Simulation summary

CuHPO4 (R-3), (02-21) surface, ending in O (out of CuO) over H, 3 O, P, Cu (out of CuO), O, O, HPO, CuO, Cu, HPO, O, 2 O, 2 O, O, HPO, Cu, CuO, HPO, O, O and CuO, from the bulk band edges
functional: DFT (r2SCAN)
ionization energy: 7.5 eV